formula  space group  theory  result
orthorhombic Y3Pd2Si3  #63  DFT-r2SCAN  rms Fermi velocity 4.04 10⁵ m/s
NiAs-type ScTe  P63/mmc  DFT-r2SCAN  rms Fermi velocity 3.72 10⁵ m/s
cubic Mo2Cu3Ga8  #220  DFT-r2SCAN  rms Fermi velocity 3.84 10⁵ m/s
hexagonal ScRhGe  #189  DFT-r2SCAN  rms Fermi velocity 5.58 10⁵ m/s; plasma frequency anisotropy ωp,max/ωp,min 4.29
tetragonal vanadium trialuminide  #139  DFT-r2SCAN  rms Fermi velocity 2.99 10⁵ m/s
hexagonal Fe3Ge  -  DFT-r2SCAN  rms Fermi velocity 4.56 10⁵ m/s; ωp↑² − ωp↓² (↑ majority spin, ↓ minority spin) 15.9 eV²
tetragonal Ta4NiGe  #97  DFT-r2SCAN  rms Fermi velocity 2.33 10⁵ m/s
orthorhombic manganese monophosphide  #62  DFT-r2SCAN  rms Fermi velocity 2.60 10⁵ m/s
hexagonal Ti4GaAlN2  #187  DFT-r2SCAN  rms Fermi velocity 3.95 10⁵ m/s; middle plasma frequency divided by the lowest 1.2
Ba4Pd4P3  R3  DFT-r2SCAN  rms Fermi velocity 1.83 10⁵ m/s
trigonal NbTeSe  #156  DFT-r2SCAN  rms Fermi velocity 4.43 10⁵ m/s; average in-plane plasma frequency (r2SCAN) 4.38 eV
orthorhombic Y2CoRhB4  #31  DFT-r2SCAN  rms Fermi velocity 1.77 10⁵ m/s
orthorhombic HfNbSb  #62  DFT-r2SCAN  rms Fermi velocity 4.07 10⁵ m/s
tetragonal Th3In  #91  DFT-r2SCAN  rms Fermi velocity 2.39 10⁵ m/s
trigonal MnCuAs2  #164  DFT-r2SCAN  rms Fermi velocity 6.41 10⁵ m/s
rhombohedral TlPbO3  #161  DFT-r2SCAN  rms Fermi velocity 3.20 10⁵ m/s
tetragonal BiPt2O4  #88  DFT-r2SCAN  rms Fermi velocity 3.21 10⁵ m/s
D019 Fe3Sn  -  DFT-r2SCAN  rms Fermi velocity 5.09 10⁵ m/s; ωp↑² − ωp↓² (↑ majority spin, ↓ minority spin) 19.6 eV²
hexagonal Y5Si3  #193  DFT-r2SCAN  rms Fermi velocity 2.28 10⁵ m/s
La2C2Cl  C2/c  DFT-r2SCAN  rms Fermi velocity 5.14 10⁵ m/s; middle plasma frequency divided by the lowest 4.6
hexagonal La2CCl  #194  DFT-r2SCAN  rms Fermi velocity 4.87 10⁵ m/s; middle plasma frequency divided by the lowest 4.5
tetragonal trinickel phosphide  #82  DFT-r2SCAN  rms Fermi velocity 2.35 10⁵ m/s
cubic Li2PtGa  #216  DFT-r2SCAN  rms Fermi velocity 9.56 10⁵ m/s
monoclinic TcRu3Ge4  #4  DFT-r2SCAN  rms Fermi velocity 2.05 10⁵ m/s